Simulation summary

Compound	Symmetry	Case	Method	Remark	DOS within ~0.2 eV of E_F [states/eV per atom]
Nb	-	(111) face, 6.6 Å thick	DFT (PBEsol)	-	0.971
orthorhombic TiNiGeSi	Pmn21	(100) face, 5.8 Å thick	DFT (PBE)	-	0.780
orthorhombic NiSi	Pmmn	(100) face, 5.9 Å thick	vdW-DF-C09	-	0.367
Hf2ZrCN2	P-3m1	(10-10) surface, 11.3 Å film	optB88-vdW	-	0.280
orthorhombic NiCu2	Immm	(100) face, 5.0 Å thick	DFT (PBE)	doubtful	0.779
cubic ZrC	-	(001) face, 9.3 Å thick	DFT (PBEsol)	-	0.185
trigonal HfSeTe	P3m1	nanosheet, 3-layer	vdW-DF-C09	-	0.202
trigonal AuNiSb2	P-3m1	(11-20) face, 8.4 Å thick	optB88-vdW	doubtful	0.499